DFT results

PET-MAD-S 1.6 (machine-learned potential) run on Sn4Ge4SeTe7 (Cm) finished: wavenumber of the lowest-lying optical phonon at the Brillouin zone centre (negative if imaginary) = 36.60 cm⁻¹
PET-MAD-S 1.6 (machine-learned potential) run on Mg2Hg2Se3Te (Cm) finished: wavenumber of the lowest-lying optical phonon at the Brillouin zone centre (negative if imaginary) = 22.07 cm⁻¹
PBE run on NbCoPb (F-43m) finished: wavenumber of the lowest-lying optical phonon at the Brillouin zone centre (negative if imaginary) = 173.4 cm⁻¹
MACE-MPA-0 (machine-learned potential) run on hcp Co (P63/mmc) finished: wavenumber of the lowest-lying optical phonon at the Brillouin zone centre (negative if imaginary) = 151.2 cm⁻¹
GFN1-xTB (tight binding) run on ordered W0.5Mo0.5SSe (P-6m2), -1.5% biaxial strain in the (0001) plane (remark: doubtful: it relaxed to a cell whose proportions differ from the given one's by over 8%) finished: wavenumber of the lowest-lying optical phonon at the Brillouin zone centre (negative if imaginary) = 26.10 cm⁻¹
PET-OMAD-S (machine-learned potential) run on YInN2 (R-3m) finished: wavenumber of the lowest-lying optical phonon at the Brillouin zone centre (negative if imaginary) = 120.0 cm⁻¹
PET-OMat-S (machine-learned potential) run on Pd2HgSe3 (P-3m1) finished: wavenumber of the lowest-lying optical phonon at the Brillouin zone centre (negative if imaginary) = 50.71 cm⁻¹
MACE-MPA-0 (machine-learned potential) run on ordered Mg0.125Cd0.375Zn0.5O (P3m1) finished: wavenumber of the lowest-lying optical phonon at the Brillouin zone centre (negative if imaginary) = 52.76 cm⁻¹
MACE-MPA-0+D3(BJ) (machine-learned potential) run on Si2CO6 (C222) finished: wavenumber of the lowest-lying optical phonon at the Brillouin zone centre (negative if imaginary) = -168.4 cm⁻¹
PBEsol run on KHfPBr2 (P-6m2) finished: wavenumber of the lowest-lying optical phonon at the Brillouin zone centre (negative if imaginary) = 54.90 cm⁻¹
SevenNet-0 (machine-learned potential) run on cubic perovskite BaZrO3, at 3 GPa finished: wavenumber of the lowest-lying optical phonon at the Brillouin zone centre (negative if imaginary) = 92.25 cm⁻¹
r²SCAN run on B1 NaI, -4.5% uniaxial strain along [111] (remark: doubtful: differences from other cells or methods may come from unequal k-meshes, smearings or other settings) finished: wavenumber of the lowest-lying optical phonon at the Brillouin zone centre (negative if imaginary) = 115.8 cm⁻¹
PBE run on Ca2GeO4 (Pbam) finished: wavenumber of the lowest-lying optical phonon at the Brillouin zone centre (negative if imaginary) = 35.79 cm⁻¹
MACE-MPA-0+D3(BJ) (machine-learned potential) run on Cd2AsBr (P3m1), +1% biaxial strain in the (0001) plane, other dimensions held finished: wavenumber of the lowest-lying optical phonon at the Brillouin zone centre (negative if imaginary) = 26.68 cm⁻¹
SevenNet-0 (machine-learned potential) run on CdTaO3 (Pm-3m) finished: wavenumber of the lowest-lying optical phonon at the Brillouin zone centre (negative if imaginary) = -103.0 cm⁻¹
PBE run on TiSi2O6 (C2) finished: wavenumber of the lowest-lying optical phonon at the Brillouin zone centre (negative if imaginary) = 71.94 cm⁻¹, average ε_∞ = 2.829
LDA run on rhombohedral Sb2Se3 finished: wavenumber of the lowest-lying optical phonon at the Brillouin zone centre (negative if imaginary) = 57.84 cm⁻¹
PBE run on CuPt-ordered GaP0.5As0.5 finished: wavenumber of the lowest-lying optical phonon at the Brillouin zone centre (negative if imaginary) = 69.10 cm⁻¹
MACE-MPA-0 (machine-learned potential) run on Cd2YNbO6 (Cc) finished: wavenumber of the lowest-lying optical phonon at the Brillouin zone centre (negative if imaginary) = 52.69 cm⁻¹
PBEsol run on Bi, freestanding sheet finished: wavenumber of the lowest-lying optical phonon at the Brillouin zone centre (negative if imaginary) = 116.2 cm⁻¹
PBEsol run on Hf2Ag (I4/mmm) finished: wavenumber of the lowest-lying optical phonon at the Brillouin zone centre (negative if imaginary) = 109.7 cm⁻¹
PBE run on Ca2ZnN2 (I4/mmm), +2.4% uniaxial strain along [110], other dimensions held finished: wavenumber of the lowest-lying optical phonon at the Brillouin zone centre (negative if imaginary) = 136.8 cm⁻¹
SevenNet-l3i5 (machine-learned potential) run on BaTiV2O8 (I-4m2) finished: wavenumber of the lowest-lying optical phonon at the Brillouin zone centre (negative if imaginary) = -248.7 cm⁻¹
PBE run on TaNbRu5Co (Immm) finished: wavenumber of the lowest-lying optical phonon at the Brillouin zone centre (negative if imaginary) = 65.77 cm⁻¹
PET-OMat-S (machine-learned potential) run on Ag3CuSn4 (P-3m1) finished: wavenumber of the lowest-lying optical phonon at the Brillouin zone centre (negative if imaginary) = 42.34 cm⁻¹
SevenNet-l3i5+D3(BJ) (machine-learned potential) run on Pb3Zr2TiO9 (Amm2) finished: wavenumber of the lowest-lying optical phonon at the Brillouin zone centre (negative if imaginary) = -156.3 cm⁻¹
spline MEAM (force field) run on open-framework Si (Si24), -0.75% biaxial strain in the (001) plane finished: wavenumber of the lowest-lying optical phonon at the Brillouin zone centre (negative if imaginary) = 62.58 cm⁻¹
PBEsol run on ordered Ge0.25Si0.75 (P-4m2), +2% biaxial strain in the (100) plane, other dimensions held finished: wavenumber of the lowest-lying optical phonon at the Brillouin zone centre (negative if imaginary) = 123.4 cm⁻¹
SevenNet-0 (machine-learned potential) run on Y2ScAlO6 (P-6m2) finished: wavenumber of the lowest-lying optical phonon at the Brillouin zone centre (negative if imaginary) = 97.14 cm⁻¹
PBE+D3 run on ordered In0.5Ga0.5Se0.5Te0.5 (P-6m2) finished: wavenumber of the lowest-lying optical phonon at the Brillouin zone centre (negative if imaginary) = 31.30 cm⁻¹
PET-OMat-S (machine-learned potential) run on AlGaNP (Pm), +0.75% shear strain between [001] and [100] finished: wavenumber of the lowest-lying optical phonon at the Brillouin zone centre (negative if imaginary) = 57.44 cm⁻¹
PET-OMat-S (machine-learned potential) run on MnCoPdNi (Pmmm) finished: wavenumber of the lowest-lying optical phonon at the Brillouin zone centre (negative if imaginary) = 143.2 cm⁻¹